When the reaction O-H* + Hf(MeCp)2Me(OMe) → O-Hf(MeCp)2(OMe)* + CH4 (Hf(MeCp)2Me(OMe) = methoxo(methyl)bis(methylcyclopentadienyl)hafnium) at a full inhibitor layer of acetylacetone (enol) (bound by Hacac + OH* → C5H7O2* + H2O; 3.3 per nm²) on a-HfO2 (6.7 OH/nm²) (1.19 nm² cell) is calculated with HSE06-D3(BJ)//r2SCAN+rVV10 (remark: not checked against measurements; a surface atom is drawn up, over an unknown barrier; one patch of a glass that a learned potential made; the separated products may be too high), the ΔE_rxn (separated reactants → separated products) is 0.20 eV.
When C6H6_ad + O_ad → cyclo[CCHCHCHCHCH]_ad + OH_ad on Mo(110) is calculated with optB88-vdW//rev-vdW-DF2 (remark: not checked against measurements), the energy of reaction with all species adsorbed separately is 1.32 eV.